DFT results

According to SevenNet-0 (machine-learned potential), In_Pb in a sheet of PbSb2Te4 (1 in 4) has a substitution energy E_sub of 0.08 eV.

At the r2SCAN+D4 level, Cl substituting for Te (next to 3 Ga) in InGaTe2 (space group P-6m2) (1 in 16) (remark: doubtful: it includes the strain energy of another functional's geometry) shows a substitution energy E_sub of 0.40 eV.